LiF(s) in Fm-3m, etch reaction LiF(s) + CH4(g) → Li(CH3)(g) + HF(g) by r2SCAN+rVV10 → overall reaction energy per removed atom 5.67 eV
β-Si3N4(0001) with 6.0 OH/nm² and 6.0 NH/nm², tetrakis(dimethylamido)hafnium adsorbed on a full inhibitor layer of (dimethylamino)trimethylsilane (bound by SiMe3(NMe2) + H* → SiC3H9* + C2H7N; 2.0 per nm²), 10 Pa gas pressure, 1.50 nm² cell by transition-state theory on rev-vdW-DF2//r2SCAN+rVV10 (remark: not checked against measurements; the slab has a lower form; with estimated vibrations) → log10 of the equilibrium site occupancy (fraction of sites) by the intact molecule at 250 °C, neglecting reactions -11.7
amorphous SiO2 film surface with an areal OH density of 4.1/nm², reaction O-H* + MoO2Cl2 → O-MoO2Cl* + HCl at a full inhibitor layer of butylphosphonic acid (bound by BuPO3H2 + OH* → PC4H10O3* + H2O; 3.4 per nm²), 1.45 nm² surface unit cell by rev-vdW-DF2//r2SCAN+rVV10 (remark: not checked against measurements; an unconfirmed saddle; one patch of a glass that a learned potential made; the slab has a lower form) → transition-state level, with the zero of energy at the separated reactants 1.44 eV, activation barrier from the adsorbed state 2.10 eV
pristine am-InGaZnO4 surface, O atom (in C6H15O3Si; bonded to C and Si; one of 2 alike) of reacted Si(OEt)4 (split into C6H15O3Si (on O and Zn) and C2H5O (on Zn)), coverage 0.86 × 10¹⁴ cm⁻² by r2SCAN+rVV10 (remark: one small patch, and a learned potential made the glass; other products may be lower) → O–C bond length 1.44 Å, O–Si bond length 1.61 Å, height above the topmost non-hydrogen atom of the adsorbate-free surface 1.2 Å
Ir(211) with adsorbed CH2CH(CH)O by r2SCAN+rVV10//rev-vdW-DF2 (remark: the same calculation in rev-vdW-DF2 missed its lab check) → energy of formation from CH4(g), H2O(g) and H2(g) 2.43 eV
clean Mo(110) surface after uptake of 10.7 S atoms/nm², removal of one surface atom as Mo(g), surface unit cell of 0.84 nm² by r2SCAN+rVV10 (remark: not checked against measurements; an upper bound) → lowest-energy removal cost among the sites examined, any ligands taken off the surface 5.88 eV
barium-doped ZrO2, antipolar orthorhombic phase (Pbca), 3.12% of cation sites doped, 1.56% of oxygen sites vacant as compensation, Zr31BaO63 SQS supercell, one configuration, matched to the polar phase's (001) plane at -3% biaxial strain, own lowest-energy orientation by DFT (LDA) (remark: not checked against measurements) → relative energy with respect to the ferroelectric Pca2_1 film -83.7 meV per formula unit
Al(C2H5)3Cl* + Ti(CH3)Cl2* ⟶ Al(C2H5)2Cl* + Ti(C2H5)(CH3)Cl2* step at the Al-terminated γ-TiAl (110) slab by rev-vdW-DF2 (remark: this method puts whole depositions too far uphill) → energy change of the surface reaction, each species adsorbed on its own -0.79 eV
isolated W adatom on Ru(0001) whose top layer contains Sn at a fraction of 1/4 by RPBE (remark: the same calculation in r2SCAN+rVV10 missed its lab check on metal adatoms; the added element's arrangement is assumed) → E_ad, free-atom reference (negative for exothermic adsorption) -5.761 eV
wurtzite GaN in P63mc, substitutional arsenic impurity at the nitrogen site neighboring interstitial hydrogen, charge -1, Cs symmetry, local vibrational mode: the highest of 3, mainly a stretch of Ga-H by RPBE at r2SCAN's lattice → mode frequency (harmonic) 1802 cm^-1
monoclinic ZrO2 (P21/c) with 3.12% of its metal sites occupied by Sn and 1.56% of its O sites empty, the vacancies being uncompensated, fully relaxed, single Zr31SnO63 SQS by hybrid DFT (HSE06) (remark: not checked against measurements) → ⟨ε^S⟩, static relative permittivity 20.0, mean electronic dielectric constant 4.62, smallest eigenvalue of the static ε_r tensor at zero strain change 16.9, intermediate principal clamped static permittivity ε^S 20.8, ε_max^S (static, largest principal value) 22.4
the gas-phase dissociative ionization e⁻ + Ni(O2CH) → Ni + O2CH⁺ (rearranged) + 2 e⁻ by CCSD(T)//ωB97X-D3(BJ) (remark: not checked against measurements) → thermochemical threshold at 0 K 11.83 eV
clean (111) facet of Cu, WCl5 adsorbed, 0.88 nm² surface unit cell by transition-state theory on rev-vdW-DF2//r2SCAN+rVV10 (remark: this method missed its lab check on desorption) → Arrhenius E_des for intact molecular desorption at 250 °C 1.81 eV, log10 of the rate constant for non-dissociative desorption in s⁻¹ at 150 °C -4.0, log10 of the rate constant for non-dissociative desorption in s⁻¹ at 250 °C 0.1, log10 of the rate constant for non-dissociative desorption in s⁻¹ at 350 °C 2.9, log10 of the rate constant for non-dissociative desorption in s⁻¹ at 450 °C 4.9
am-HfO2 with a surface OH concentration of 6.7 per nm², O atom (in C5HF6O2; bonded to C, and to Hf of the surface) of reacted hexafluoroacetylacetone (enol) (split into C5HF6O2 (on Hf) and H (on O)), coverage 0.84 × 10¹⁴ cm⁻² by r2SCAN ΔSCF on r2SCAN+rVV10 geometries (remark: its lab check passed, but had no case like this; one small patch, and a learned potential made the glass; other products may be lower) → O 1s binding energy (referenced to the vacuum level of the adsorbate-free surface, calibrated to one measured line) 536.42 eV, O 1s relative binding energy (substrate line set to zero) 2.07 eV, O 1s core-level shift excluding final-state screening, relative to the same line of the substrate 1.34 eV, screening component of the substrate-referenced oxygen 1s binding-energy shift 0.73 eV
C substituting for Si at the (101) twin boundary in C54 TiSi2, 2.49 solute atoms per nm², with a the shortest axis and c the longest by LAK + Landauer transport (remark: the same calculation in r2SCAN missed its lab check on pure metals' clean boundaries; may not be converged) → additional specific resistance due to the solute 0.3 fΩ m², area-normalized resistance 1.27 fΩ m², mean electron reflection probability 45.0 %, specific Landauer conductance (per unit area) 0.3559 ×10¹⁵ S/m²
Ni2Si (nickel silicide) in Pnma, oxygen trapped by the nickel vacancy, energetically most favorable Ni site by r2SCAN+rVV10 on rescaled r2SCAN geometries (remark: not checked against measurements; includes the vacancy's move to another kind of site) → log10 of the vacancy concentration per host atom required to trap 50% of the O at 100 °C -15.6, log10 of the vacancy concentration per host atom required to trap 50% of the O at 400 °C -9.0, log10 of the vacancy concentration per host atom required to trap 50% of the O at 800 °C -5.9